Computed values

formula	symmetry	case	theory	remark	ΔV per Be atom vs. the undoped host [Å^3]
Ru	P63/mmc	ordered alloy with Be on 1 of 16 Ru sites, neutral Ru15Be cell of symmetry P-6m2	r²SCAN	good to about 1 Å³	-2.9